Computed values

IrPtSi2 [Pmn21], -2.25% uniaxial strain along [010]
functional: PBEsol
maximum distance from Pt to its first-shell neighbors: 3.001 Å
mean lateral strain ε_lat: 0.612 %

Pt7NiGe3Si5 [Pm], +2.4% biaxial strain in the (001) plane
functional: PBEsol
maximum distance from Pt to its first-shell neighbors: 3.001 Å
relative change in the (001) interplanar spacing: -2.472 %

PtPd2NiSi4 [Pm], (100) in-plane biaxial strain of +1.6%
functional: PBE
maximum distance from Pt to its first-shell neighbors: 2.967 Å
relative change in the (100) interplanar spacing: -1.187 %

PtNi7Si8 [Cm], -3% uniaxial strain along [010]
functional: PBE
maximum distance from Pt to its first-shell neighbors: 2.771 Å
mean lateral strain ε_lat: 1.360 %

Fe2PtNi [Pmmm], (010) in-plane biaxial strain of +1.5%
functional: PBEsol
maximum distance from Pt to its first-shell neighbors: 2.649 Å
relative change in the (010) interplanar spacing: -1.636 %

orthorhombic PtSi [Pnma], +2% uniaxial strain along [100]
functional: PBEsol
maximum distance from Pt to its first-shell neighbors: 2.928 Å
mean lateral strain ε_lat: -0.624 %

Pt5Ni3Ge2Si6 [Pm], +2.4% axial strain in the [100] direction
functional: PBE
maximum distance from Pt to its first-shell neighbors: 3.058 Å
mean lateral strain ε_lat: -0.862 %

PtAg2H2 [Immm]
functional: PBEsol
maximum distance from Pt to its first-shell neighbors: 1.681 Å